DFT results

[r2SCAN meta-GGA] Cl6Cs2HgNi (I4/mmm): volumetric mass density = 4.54 g/cm³, formation energy with respect to competing phases = 47 meV/atom, atomization energy per atom = 2.91 eV atom⁻¹